Relaxed structures from a DFT study of interstitial H in amorphous In-Sn oxide (In:Sn = 9:1)

They can include metastable forms and reference structures, such as a clean host or a free molecule. Learned potentials proposed many of the starting structures, and made any amorphous part.

A periodic cell (HIn54O93Sn6, charge +1), relaxed in r2SCAN:
154
Lattice="12.6085 0 0 0 12.6085 0 0 0 12.6085" pbc="T T T"
In 6.268 1.632 0.024
O 12.175 8.646 0.126
O 10.253 6.628 0.439
O 5.929 11.053 0.449
In 5.969 4.756 0.728
In 8.217 11.088 0.733
O 0.13 11.852 0.686
In 4.24 9.724 0.752
O 2.768 11.152 0.812
In 12.441 6.534 0.865
In 1.105 9.877 0.888
In 2.49 0.595 1.108
In 11.87 2.894 1.057
O 9.871 3.876 1.198
O 7.519 0.358 1.47
O 4.686 1.045 1.493
O 2.157 6.395 1.497
In 10.564 8.882 1.56
O 1.16 2.244 1.722
O 6.774 2.997 1.671
In 2.257 4.196 1.811
In 8.723 2.172 1.864
O 12.604 4.72 1.988
O 4.751 8.119 2.001
In 6.949 8.077 1.981
O 4.389 4.329 2.146
In 9.286 5.754 2.054
O 9.783 11.073 2.249
O 10.739 1.384 2.287
O 7.105 5.848 2.289
Sn 5.835 12.18 2.349
In 11.692 12.054 2.506
O 8.99 7.924 2.612
O 12.186 10.006 2.566
O 11.838 7.321 2.75
O 2.158 9.2 2.839
O 7.154 10.497 2.779
Sn 3.05 7.422 2.95
O 4.593 10.847 3.146
O 2.185 0.287 3.192
In 5.27 2.722 3.16
O 6.016 0.894 3.931
In 1.082 1.99 3.944
O 8.853 2.734 3.878
O 2.295 3.718 3.917
In 12.164 5.498 4.008
O 9.959 5.667 4.08
In 5.977 5.931 4.126
O 6.716 8.018 4.117
In 0.306 8.756 4.086
In 8.731 10.984 4.106
In 2.766 11.1 4.104
O 1.5 6.793 4.197
O 12.214 0.347 4.366
In 10.502 1.635 4.54
O 11.911 3.252 4.544
O 4.079 6.708 4.571
In 5.808 9.795 4.613
O 5.593 4.011 4.797
In 8.89 7.507 4.775
O 9.525 9.43 5.137
In 8.824 4.285 5.248
O 1.126 10.422 5.198
O 9.244 0.022 5.278
In 2.51 5.233 5.367
O 7.582 5.961 5.534
O 3.974 9.774 5.621
O 6.959 11.222 5.599
O 11.82 7.907 5.665
In 7.023 0.837 5.781
O 3.043 12.518 5.933
O 0.393 5.211 6.048
In 0.736 12.278 6.128
O 1.124 1.851 6.221
O 7.685 2.804 6.299
In 12.147 3.36 6.74
O 10.501 1.772 6.835
In 4.21 8.043 6.779
O 5.267 1.784 6.872
In 3.106 1.893 6.949
In 5.798 3.91 6.91
O 3.413 4.05 6.883
In 10.585 9.209 6.923
O 10.177 4.461 6.989
O 6.312 8.743 7.024
O 11.599 11.459 7.084
O 2.491 6.717 7.165
In 0.423 7.115 7.16
O 9.244 7.447 7.159
O 5.119 6.211 7.337
In 3.574 11.111 7.402
Sn 9.859 12.476 7.38
In 7.173 6.897 7.649
O 7.853 0.217 7.735
In 7.127 10.6 7.716
In 8.879 3.019 7.993
O 7.518 4.788 8.091
O 9.278 10.486 8.069
O 1.695 11.873 8.139
O 12.179 8.848 8.23
O 3.447 9.26 8.327
In 10.119 6.056 8.435
O 5.368 11.666 8.406
Sn 3.532 5.506 8.518
O 12.549 3.215 8.783
In 5.609 1.145 8.87
O 12.162 6.304 8.899
In 0.058 10.825 8.905
O 3.497 1.591 9.073
O 4.91 4.158 9.132
O 10.234 0.289 9.311
O 7.198 2.428 9.327
O 2.28 4.547 9.706
O 7.121 6.758 9.804
O 9.711 2.772 9.864
O 7.303 10.13 9.872
In 11.607 1.865 9.999
O 3.543 7.076 10.01
In 2.283 0.189 10.134
In 6.726 4.424 10.111
O 9.892 8.127 10.093
In 0.263 4.78 10.222
O 0.196 0.108 10.27
In 8.459 0.963 10.348
Sn 3.016 9.16 10.31
O 1.086 9.541 10.288
O 9.837 5.491 10.351
Sn 9.23 10.033 10.384
O 11.221 10.362 10.416
O 3.49 11.176 10.447
In 12.07 8.169 10.505
In 5.615 11.107 10.73
O 6.314 0.438 10.838
In 3.443 3.185 10.924
In 5.701 7.404 11.089
O 4.875 9.235 11.253
O 0.561 6.49 11.466
In 8.779 6.958 11.497
O 9.091 11.841 11.485
O 11.824 3.603 11.608
O 5.415 3.269 11.682
In 9.585 3.905 11.669
In 11.424 11.912 11.732
O 2.721 1.376 11.776
O 7.681 4.967 11.928
In 2.723 6.371 11.994
O 10.975 1.285 12.157
O 8.455 2.047 12.212
O 4.776 5.997 12.208
H 9.996 1.385 12.287
O 2.335 4.304 12.333
O 2.62 8.581 12.34
O 9.266 9.484 12.486
O 7.154 7.798 12.568

A periodic cell (HIn54O93Sn6, charge +1), relaxed in HSE06:
154
Lattice="12.6085 0 0 0 12.6085 0 0 0 12.6085" pbc="T T T"
In 6.286 1.629 0.015
O 9.248 9.515 0.032
O 12.168 8.651 0.159
O 10.233 6.575 0.412
O 5.932 11.05 0.476
In 5.94 4.719 0.707
In 4.229 9.758 0.734
O 0.096 11.829 0.707
In 12.4 6.533 0.85
In 8.249 11.142 0.849
In 1.094 9.883 0.925
O 2.746 11.168 0.857
In 11.871 2.905 1.03
In 2.527 0.625 1.109
O 9.865 3.864 1.165
O 7.512 0.388 1.489
O 4.715 1.029 1.472
O 2.161 6.396 1.495
In 10.581 8.881 1.634
O 1.157 2.258 1.701
O 6.794 2.997 1.657
In 2.246 4.203 1.786
In 8.74 2.178 1.855
In 6.924 8.029 1.933
O 12.583 4.732 1.966
In 9.277 5.726 2.032
O 4.74 8.166 1.984
O 4.363 4.221 2.093
O 10.749 1.39 2.266
O 7.08 5.833 2.268
O 9.791 11.09 2.348
Sn 5.837 12.187 2.358
In 11.681 12.058 2.523
O 8.96 7.889 2.571
O 12.186 10.01 2.599
O 11.836 7.325 2.748
O 2.159 9.205 2.835
O 7.158 10.557 2.816
Sn 3.043 7.435 2.929
In 5.311 2.712 3.145
O 2.252 0.368 3.201
O 4.592 10.883 3.185
O 6.019 0.898 3.935
In 1.085 2.02 3.932
O 8.892 2.748 3.859
O 2.211 3.794 3.896
In 12.18 5.497 3.987
O 9.958 5.66 4.052
In 5.979 5.934 4.116
O 6.695 8.028 4.079
In 0.338 8.771 4.103
In 2.777 11.168 4.108
O 1.497 6.826 4.191
In 8.725 10.962 4.177
O 12.24 0.369 4.35
In 10.512 1.631 4.534
O 4.069 6.653 4.488
O 11.912 3.248 4.551
In 5.797 9.802 4.594
In 8.852 7.486 4.707
O 5.606 4.014 4.768
O 9.546 9.354 5.088
In 8.826 4.281 5.232
O 1.156 10.474 5.17
O 9.251 0.027 5.271
In 2.501 5.262 5.359
O 7.591 5.966 5.502
O 6.951 11.205 5.607
O 11.881 7.957 5.697
O 4.009 9.755 5.662
In 7.025 0.827 5.779
O 0.378 5.228 6.037
O 3.057 12.524 5.96
In 0.754 12.3 6.141
O 1.15 1.862 6.217
O 7.684 2.795 6.259
In 12.149 3.359 6.722
O 10.501 1.758 6.829
O 5.27 1.789 6.878
In 5.788 3.897 6.873
O 3.43 4.063 6.86
In 4.244 8.072 6.862
In 10.55 9.148 6.921
In 3.116 1.903 6.962
O 10.15 4.416 6.967
O 6.341 8.725 7.098
O 11.654 11.527 7.115
O 2.494 6.728 7.174
In 0.431 7.118 7.183
O 9.249 7.397 7.204
O 5.107 6.224 7.343
In 3.589 11.115 7.41
Sn 9.86 12.466 7.36
O 7.849 0.258 7.715
In 7.182 6.87 7.663
In 7.156 10.597 7.72
O 9.269 10.527 7.838
In 8.844 2.97 7.968
O 7.456 4.749 8.045
O 1.717 11.841 8.162
O 12.126 8.835 8.267
In 10.155 5.979 8.394
O 3.454 9.283 8.364
O 5.388 11.641 8.424
Sn 3.528 5.503 8.514
O 12.515 3.226 8.764
In 5.628 1.121 8.86
O 12.16 6.276 8.89
In 0.042 10.816 8.896
O 3.517 1.559 9.062
O 4.877 4.172 9.17
O 10.199 0.268 9.307
O 7.188 2.413 9.336
O 2.267 4.52 9.665
O 9.696 2.748 9.833
O 7.071 6.712 9.803
In 11.584 1.854 9.94
O 7.409 10.212 9.896
O 3.525 7.074 10.024
In 2.295 0.178 10.131
In 6.718 4.402 10.083
O 0.203 0.125 10.245
In 0.281 4.775 10.223
O 9.888 8.147 10.231
O 9.74 5.446 10.279
Sn 3.014 9.179 10.329
O 1.083 9.539 10.272
In 8.464 0.935 10.358
O 11.199 10.387 10.438
In 12.066 8.191 10.53
O 3.506 11.181 10.505
Sn 9.236 10.007 10.628
In 5.646 11.095 10.738
O 6.337 0.42 10.84
In 3.437 3.194 10.921
In 5.676 7.38 11.093
O 4.895 9.229 11.235
O 0.544 6.505 11.462
In 8.747 6.87 11.477
O 11.804 3.636 11.588
In 9.582 3.877 11.637
O 9.136 11.86 11.589
O 5.399 3.249 11.686
In 11.465 11.952 11.722
O 2.707 1.385 11.764
O 7.657 4.922 11.908
In 2.71 6.393 12.003
O 10.999 1.318 12.121
O 8.463 2.032 12.198
H 10.026 1.39 12.265
O 2.324 4.331 12.304
O 4.757 6.026 12.265
O 2.622 8.61 12.336
O 7.167 7.791 12.524

A periodic cell (HIn54O93Sn6, charge +1), relaxed in r2SCAN:
154
Lattice="12.6085 0 0 0 12.6085 0 0 0 12.6085" pbc="T T T"
In 6.231 1.664 0.046
O 12.218 8.505 0.081
O 9.276 9.564 0.114
O 10.178 6.597 0.422
O 5.929 11.076 0.484
O 0.171 11.781 0.636
In 5.957 4.733 0.732
In 12.367 6.198 0.664
In 4.27 9.721 0.716
In 1.121 9.806 0.668
O 2.772 11.113 0.757
In 8.228 11.153 0.916
In 2.464 0.548 1.043
In 11.932 2.844 0.991
O 9.87 3.866 1.241
In 10.606 8.552 1.446
O 7.471 0.403 1.518
O 4.607 1.051 1.519
O 2.168 6.347 1.477
O 1.251 2.216 1.738
O 6.761 2.996 1.706
In 8.772 2.142 1.794
In 2.295 4.166 1.816
In 6.93 8.04 1.954
O 0.066 4.613 2.063
In 9.214 5.682 2.058
O 4.714 8.183 2.064
O 10.891 1.362 2.247
O 4.393 4.35 2.175
O 7.056 5.847 2.292
Sn 5.779 12.211 2.373
O 9.734 11.417 2.532
O 11.867 7.202 2.633
O 8.962 7.864 2.604
O 11.828 10.016 2.585
H 10.404 10.675 2.596
In 12.139 12.16 2.589
O 1.993 9.185 2.747
O 7.128 10.555 2.829
Sn 2.973 7.429 2.924
O 1.737 0.034 3.055
O 4.513 10.888 3.146
In 5.272 2.755 3.194
O 8.839 2.692 3.834
O 5.939 0.902 3.963
In 1.041 2.018 3.978
O 2.365 3.641 3.954
In 12.157 5.469 3.983
In 0.174 8.731 3.997
O 9.953 5.638 4.07
In 5.941 5.958 4.138
O 6.702 8.037 4.105
In 2.662 11.015 4.068
O 1.466 6.784 4.194
In 8.613 10.99 4.304
O 12.164 0.382 4.521
In 10.466 1.607 4.504
O 11.884 3.227 4.566
O 4.036 6.723 4.552
In 5.728 9.786 4.557
O 5.605 4.036 4.819
In 8.891 7.488 4.758
O 9.602 9.394 5.041
O 0.992 10.397 5.13
In 8.8 4.259 5.218
O 9.166 0.086 5.347
In 2.506 5.224 5.359
O 7.583 5.966 5.512
O 3.909 9.732 5.584
O 6.856 11.206 5.613
O 11.807 7.881 5.659
In 6.987 0.851 5.788
O 3.001 12.49 5.844
O 0.394 5.191 6.033
In 0.731 12.249 6.174
O 1.138 1.858 6.252
O 7.682 2.806 6.292
In 12.14 3.354 6.737
In 4.196 8.023 6.769
O 5.262 1.782 6.868
O 10.509 1.751 6.95
In 3.119 1.897 6.946
In 5.802 3.918 6.924
O 3.421 4.051 6.881
O 10.173 4.421 6.941
In 10.593 9.209 6.895
In 0.414 7.098 7.148
O 6.281 8.737 7.067
O 2.481 6.703 7.17
O 9.241 7.45 7.16
O 11.603 11.488 7.159
O 5.123 6.196 7.299
In 3.593 11.102 7.345
Sn 9.797 12.459 7.394
In 7.171 6.893 7.636
O 7.763 0.245 7.742
In 7.115 10.587 7.747
O 9.219 10.513 7.795
In 8.875 2.996 8.001
O 7.533 4.789 8.073
O 1.731 11.808 8.11
O 12.155 8.843 8.265
O 3.427 9.255 8.295
In 10.106 5.995 8.368
O 5.354 11.627 8.419
Sn 3.55 5.494 8.508
In 5.696 1.109 8.845
O 12.563 3.23 8.799
O 12.127 6.272 8.867
In 0.033 10.826 8.959
O 3.547 1.568 9.053
O 4.946 4.165 9.121
O 10.129 0.198 9.36
O 7.24 2.433 9.36
O 2.295 4.516 9.676
In 11.597 1.738 9.771
O 7.099 6.751 9.79
O 9.774 2.773 9.858
O 7.449 10.275 9.944
O 3.608 7.061 9.993
In 2.316 0.162 10.078
In 6.77 4.411 10.113
O 0.229 0.054 10.158
In 0.285 4.781 10.218
O 9.895 8.188 10.25
O 9.694 5.434 10.254
Sn 3.049 9.162 10.275
O 1.11 9.562 10.332
In 8.508 1.011 10.498
In 12.088 8.171 10.481
O 3.518 11.168 10.467
O 11.233 10.453 10.568
Sn 9.281 10.067 10.694
In 5.651 11.129 10.76
O 6.329 0.459 10.862
In 3.438 3.155 10.893
In 5.684 7.385 11.079
O 4.926 9.246 11.208
O 0.685 6.547 11.347
In 8.716 6.875 11.439
O 2.7 1.352 11.73
O 5.385 3.294 11.688
In 9.664 3.868 11.688
O 9.164 11.932 11.716
In 11.404 12.184 11.786
O 11.308 1.64 11.911
O 11.818 4.297 11.961
O 7.679 4.964 11.953
In 2.748 6.353 11.992
O 8.348 2.152 12.235
O 2.347 4.279 12.319
O 4.785 6.065 12.306
O 2.69 8.56 12.298
O 7.167 7.859 12.531

A periodic cell (HIn54O93Sn6, charge +1), relaxed in HSE06:
154
Lattice="12.6085 0 0 0 12.6085 0 0 0 12.6085" pbc="T T T"
In 6.246 1.658 0.035
O 12.216 8.519 0.101
O 9.266 9.58 0.186
O 10.163 6.592 0.428
O 5.94 11.064 0.505
In 12.326 6.187 0.644
In 5.933 4.708 0.711
In 4.263 9.748 0.701
In 1.119 9.806 0.702
O 0.139 11.748 0.653
O 2.759 11.124 0.776
In 2.496 0.566 1.048
In 11.936 2.842 0.965
In 8.263 11.184 0.975
O 9.861 3.867 1.207
O 7.478 0.418 1.518
O 4.637 1.025 1.498
O 2.195 6.342 1.486
In 10.608 8.54 1.473
O 1.251 2.226 1.723
O 6.786 2.997 1.68
In 8.787 2.148 1.781
In 2.287 4.17 1.801
In 6.899 7.995 1.927
O 0.045 4.621 2.034
In 9.198 5.662 2.046
O 4.7 8.218 2.045
O 4.379 4.236 2.122
O 10.9 1.366 2.23
O 7.03 5.827 2.285
Sn 5.797 12.212 2.375
O 11.868 7.201 2.634
O 8.93 7.836 2.579
O 11.815 10.013 2.621
H 10.42 10.683 2.642
O 9.745 11.417 2.591
In 12.15 12.163 2.595
O 1.993 9.191 2.743
Sn 2.968 7.443 2.916
O 7.138 10.611 2.867
O 1.75 0.066 3.051
In 5.337 2.751 3.185
O 4.518 10.923 3.18
O 8.872 2.713 3.815
O 2.283 3.707 3.936
O 5.962 0.908 3.959
In 1.033 2.041 3.969
In 12.165 5.467 3.959
O 9.948 5.635 4.049
In 0.191 8.741 4.01
In 5.944 5.962 4.147
O 6.676 8.046 4.079
In 2.673 11.058 4.073
O 1.462 6.823 4.194
In 8.621 10.98 4.352
O 12.178 0.399 4.509
In 10.47 1.604 4.492
O 4.025 6.673 4.482
In 5.729 9.803 4.546
O 11.878 3.223 4.572
In 8.858 7.476 4.705
O 5.617 4.04 4.805
O 9.569 9.345 5.05
O 1.016 10.433 5.11
In 8.809 4.259 5.214
O 9.174 0.093 5.342
In 2.493 5.25 5.353
O 7.594 5.971 5.493
O 3.944 9.718 5.615
O 6.854 11.197 5.629
O 11.842 7.93 5.687
In 6.988 0.845 5.795
O 3.01 12.493 5.862
O 0.377 5.206 6.015
O 1.156 1.865 6.243
In 0.74 12.262 6.178
O 7.685 2.801 6.267
In 12.14 3.357 6.727
In 4.226 8.051 6.838
O 5.262 1.788 6.877
O 10.504 1.751 6.946
In 5.796 3.909 6.908
O 3.42 4.064 6.862
O 10.156 4.399 6.937
In 10.554 9.151 6.914
In 3.121 1.908 6.958
O 6.309 8.725 7.133
O 2.483 6.715 7.178
In 0.418 7.102 7.156
O 9.244 7.409 7.212
O 11.629 11.537 7.179
O 5.114 6.211 7.3
In 3.601 11.111 7.352
Sn 9.808 12.465 7.382
O 7.774 0.256 7.727
In 7.179 6.875 7.656
O 9.216 10.534 7.692
In 7.129 10.59 7.755
In 8.855 2.969 7.987
O 7.498 4.766 8.049
O 1.74 11.79 8.116
O 12.114 8.838 8.292
O 3.443 9.278 8.323
In 10.134 5.948 8.364
O 5.368 11.624 8.425
Sn 3.546 5.491 8.501
In 5.694 1.101 8.848
O 12.533 3.234 8.791
O 12.137 6.248 8.85
In 0.025 10.824 8.949
O 3.549 1.545 9.045
O 4.935 4.173 9.114
O 10.114 0.2 9.35
O 7.231 2.419 9.358
O 2.293 4.498 9.655
In 11.585 1.732 9.752
O 9.761 2.762 9.84
O 7.069 6.724 9.797
O 3.592 7.06 9.998
O 7.503 10.311 9.958
O 0.234 0.057 10.14
In 2.321 0.149 10.079
In 6.758 4.396 10.092
In 0.298 4.782 10.212
O 9.661 5.421 10.236
O 9.899 8.202 10.339
Sn 3.051 9.175 10.288
O 1.115 9.555 10.302
In 8.512 0.993 10.498
In 12.087 8.201 10.508
O 3.534 11.171 10.495
O 11.225 10.467 10.573
Sn 9.289 10.064 10.789
In 5.676 11.116 10.765
O 6.342 0.444 10.862
In 3.42 3.159 10.908
In 5.67 7.372 11.086
O 4.935 9.24 11.203
O 0.663 6.553 11.354
In 8.701 6.844 11.431
O 2.685 1.353 11.723
O 5.367 3.27 11.679
In 9.655 3.853 11.662
O 9.193 11.936 11.756
In 11.43 12.193 11.777
O 11.331 1.638 11.888
O 11.807 4.292 11.931
O 7.655 4.938 11.93
In 2.735 6.373 12.002
O 8.357 2.137 12.221
O 2.334 4.304 12.304
O 4.772 6.071 12.323
O 2.686 8.582 12.293
O 7.17 7.84 12.515

A periodic cell (HIn54O93Sn6, charge +1), relaxed in r2SCAN:
154
Lattice="12.6085 0 0 0 12.6085 0 0 0 12.6085" pbc="T T T"
O 12.133 8.483 0.004
In 6.12 1.736 0.125
O 9.239 9.619 0.164
In 1.021 9.841 0.446
O 10.184 6.702 0.485
O 5.811 11.102 0.519
O 0.19 11.952 0.555
In 12.374 6.276 0.659
In 4.221 9.678 0.697
In 12.183 2.664 0.751
In 5.902 4.909 0.814
O 2.671 10.969 1.01
In 2.425 0.455 1.089
In 8.441 11.313 1.066
O 1.924 6.476 1.232
O 9.76 4.056 1.356
O 7.401 0.498 1.499
In 10.645 8.712 1.513
O 4.533 1.028 1.568
H 10.683 4.146 1.73
O 1.314 2.24 1.795
In 8.682 2.212 1.818
O 6.427 3.117 1.824
O 4.776 8.125 1.943
In 2.182 4.293 1.97
O 12.349 4.53 1.972
In 6.949 8.26 1.976
O 10.843 1.472 2.085
In 9.147 5.956 2.113
O 7.063 5.976 2.305
O 12.242 9.944 2.322
O 4.274 5.267 2.393
Sn 5.77 12.183 2.373
In 11.959 12.029 2.511
O 9.895 11.462 2.575
O 11.919 7.21 2.725
O 8.981 8.047 2.665
Sn 3.159 7.085 2.765
O 7.235 10.604 2.797
O 1.809 12.566 3.083
O 2.201 8.8 3.164
O 4.603 10.826 3.216
In 4.974 2.687 3.356
O 1.744 5.71 3.646
O 8.839 2.709 3.831
O 2.902 3.126 3.881
O 5.939 0.89 3.971
In 1.182 1.835 3.969
In 12.147 5.403 3.963
In 0.23 8.758 3.965
In 2.688 10.841 4.001
O 9.923 5.692 4.082
In 5.854 6 4.098
O 6.697 8.084 4.124
In 10.536 1.614 4.289
In 8.785 11.031 4.288
O 12.166 0.33 4.416
O 11.984 3.166 4.52
O 3.987 6.829 4.731
In 5.793 9.825 4.702
O 5.434 4.099 4.85
In 8.818 7.54 4.823
O 9.712 9.389 5.052
O 0.987 10.414 5.111
In 8.778 4.299 5.202
In 2.688 5.029 5.339
O 9.265 0.187 5.363
O 7.506 5.962 5.506
O 11.971 7.876 5.647
O 7.006 11.231 5.621
O 3.942 9.805 5.653
In 7.002 0.863 5.776
O 3.008 12.518 5.881
O 0.484 5.159 5.96
In 0.739 12.222 6.147
O 1.131 1.827 6.228
O 7.617 2.88 6.277
In 12.181 3.349 6.691
In 4.135 7.995 6.715
O 10.194 4.331 6.85
O 5.267 1.776 6.89
In 5.772 3.929 6.927
In 10.631 9.161 6.917
In 3.117 1.823 6.964
O 3.37 3.983 6.973
O 9.241 7.429 7.122
O 6.27 8.782 7.052
O 2.485 6.639 7.206
In 0.428 6.997 7.164
O 11.615 11.469 7.165
O 10.63 1.711 7.28
O 5.135 6.191 7.324
In 3.612 11.112 7.356
Sn 9.799 12.431 7.417
O 7.787 0.318 7.716
In 7.14 6.933 7.653
O 9.216 10.495 7.758
In 7.12 10.623 7.79
In 8.841 2.919 7.974
O 1.741 11.787 8.114
O 7.791 4.878 8.182
In 9.942 5.848 8.343
O 12.174 8.808 8.306
O 3.391 9.255 8.287
O 5.357 11.662 8.46
Sn 3.568 5.491 8.56
O 11.999 6.176 8.742
O 0.055 3.233 8.755
In 5.679 1.146 8.887
O 5.043 4.172 9.027
In 0.039 10.812 8.954
O 3.531 1.596 9.112
O 10.012 0.144 9.433
O 7.227 2.461 9.385
In 11.508 1.726 9.511
O 7.09 6.781 9.803
O 9.744 2.836 9.85
O 2.347 4.603 9.873
O 0.184 0.105 10.039
O 3.602 7.091 9.963
O 7.452 10.405 9.983
In 2.276 0.164 10.061
In 0.189 4.79 10.147
In 6.773 4.444 10.155
O 9.813 8.278 10.254
Sn 3.036 9.187 10.26
O 9.87 5.554 10.361
In 11.998 8.171 10.442
O 1.078 9.626 10.419
In 8.483 1.086 10.596
O 11.214 10.485 10.577
O 3.487 11.2 10.558
Sn 9.256 10.147 10.767
O 6.313 0.532 10.935
In 5.642 11.189 10.854
In 3.368 3.1 11.024
In 5.679 7.422 11.097
O 0.613 6.547 11.23
O 4.93 9.277 11.171
In 8.726 6.932 11.47
O 11.276 1.708 11.741
O 5.337 3.331 11.702
In 9.701 3.922 11.675
In 11.411 12.27 11.679
O 2.582 1.294 11.781
O 9.188 12.028 11.807
In 2.68 6.283 11.864
O 11.826 4.284 11.963
O 7.693 5.003 11.98
O 4.74 5.974 12.134
O 2.677 8.563 12.234
O 8.323 2.302 12.326
O 2.382 4.211 12.507
O 7.153 7.847 12.566

A periodic cell (HIn54O93Sn6, charge +1), relaxed in HSE06:
154
Lattice="12.6085 0 0 0 12.6085 0 0 0 12.6085" pbc="T T T"
In 6.08 1.725 0.088
O 9.303 9.75 0.304
In 0.985 9.839 0.28
O 10.166 6.708 0.49
O 5.681 11.101 0.527
In 12.375 6.228 0.633
In 4.168 9.662 0.692
O 0.154 11.905 0.655
In 12.15 2.677 0.761
In 5.891 4.93 0.806
O 2.606 10.934 0.981
In 2.442 0.433 1.086
O 1.931 6.5 1.243
In 8.75 11.517 1.238
O 9.637 4.146 1.32
O 7.4 0.52 1.454
In 10.659 8.628 1.479
O 4.55 1.005 1.573
H 10.512 4.057 1.739
O 1.296 2.2 1.769
In 8.546 2.333 1.8
O 6.386 3.128 1.787
O 4.779 8.14 1.93
O 10.648 1.699 1.956
In 2.165 4.293 1.967
O 12.429 4.507 1.95
In 6.966 8.338 1.968
In 9.129 6.006 2.138
O 7.046 6.008 2.285
O 12.255 9.775 2.274
Sn 5.824 12.148 2.344
O 4.272 5.285 2.378
O 11.911 7.121 2.736
O 8.984 8.063 2.678
O 7.367 10.681 2.748
Sn 3.187 7.065 2.768
O 10.088 11.688 2.812
In 12.296 11.76 2.761
O 1.848 12.547 3.082
In 4.974 2.643 3.34
O 2.267 8.752 3.3
O 4.67 10.837 3.283
O 1.757 5.698 3.652
O 8.787 2.721 3.84
O 2.908 3.107 3.826
O 5.983 0.881 3.941
In 1.179 1.857 3.945
In 12.133 5.319 3.932
In 0.274 8.646 3.931
In 10.494 1.554 4.077
O 9.902 5.687 4.09
In 5.864 5.993 4.075
O 6.699 8.118 4.104
In 2.746 10.835 4.054
O 12.198 0.426 4.405
In 8.825 11.037 4.363
O 11.943 3.144 4.491
O 4.014 6.797 4.74
O 5.468 4.075 4.796
In 8.794 7.537 4.826
In 5.802 9.814 4.784
O 0.819 10.573 4.814
O 9.714 9.356 5.062
In 8.767 4.288 5.209
In 2.664 5.041 5.35
O 9.272 0.232 5.384
O 7.495 5.968 5.499
O 7.029 11.229 5.619
O 12.059 7.958 5.7
O 3.923 9.788 5.688
In 7.029 0.874 5.753
O 0.45 5.129 5.941
O 2.969 12.447 5.894
O 1.15 1.827 6.212
In 0.728 12.225 6.151
O 7.586 2.902 6.313
In 12.139 3.303 6.662
In 4.123 7.965 6.718
O 10.179 4.316 6.839
O 5.247 1.736 6.856
In 5.709 3.885 6.873
O 3.386 3.965 6.933
In 10.621 9.142 6.932
In 3.112 1.794 6.958
O 6.28 8.791 7.047
O 9.243 7.416 7.135
O 2.472 6.592 7.202
In 0.416 6.937 7.161
O 11.624 11.509 7.184
O 5.125 6.202 7.336
O 10.625 1.72 7.35
In 3.606 11.088 7.404
Sn 9.793 12.455 7.42
O 7.768 0.318 7.695
In 7.133 6.925 7.66
O 9.213 10.523 7.67
In 7.144 10.628 7.814
In 8.829 2.923 7.988
O 1.714 11.728 8.11
O 7.857 4.907 8.234
In 9.932 5.818 8.338
O 3.362 9.213 8.278
O 12.126 8.828 8.357
O 5.369 11.63 8.441
Sn 3.574 5.473 8.567
O 0.003 3.244 8.739
O 11.987 6.182 8.747
In 5.696 1.109 8.852
O 5.07 4.169 8.963
In 12.603 10.822 8.994
O 3.538 1.532 9.064
O 9.971 0.145 9.434
O 7.213 2.443 9.372
In 11.489 1.717 9.508
O 2.354 4.528 9.834
O 7.071 6.817 9.794
O 9.729 2.842 9.862
O 0.202 0.111 10.046
In 2.287 0.141 10.044
O 3.572 7.055 9.958
O 7.513 10.478 10.036
In 6.764 4.424 10.128
In 0.191 4.77 10.138
Sn 3.039 9.165 10.243
O 9.887 5.592 10.367
In 11.978 8.131 10.427
O 9.804 8.349 10.361
O 1.075 9.628 10.45
O 3.497 11.174 10.511
In 8.477 1.094 10.611
O 11.218 10.542 10.651
O 6.302 0.52 10.921
Sn 9.273 10.202 10.909
In 5.657 11.173 10.902
In 3.333 3.088 11.059
In 5.706 7.432 11.129
O 4.926 9.263 11.136
O 0.632 6.514 11.207
In 8.712 6.932 11.453
O 11.351 1.733 11.703
O 5.3 3.326 11.681
In 9.682 3.949 11.652
In 11.466 12.317 11.744
O 2.615 1.256 11.771
O 7.646 5.035 11.934
In 2.683 6.295 11.881
O 9.255 12.106 11.879
O 11.799 4.307 11.965
O 4.741 6.001 12.141
O 2.682 8.549 12.2
O 8.269 2.354 12.283
O 2.379 4.23 12.514
O 7.194 7.915 12.563
O 12.138 8.42 12.568
